| Crystal | Symmetry | Functional | Remark | Excess enthalpy over a mechanical mixture of I4mm LaIrGa$_{3}$ and I4mm CeIrGa$_{3}$ [meV atom⁻¹] |
|---|---|---|---|---|
| LaCeIr2Ga6 | Amm2 | LAK | doubtful: it includes the strain energy of another functional's geometry | 5.145 |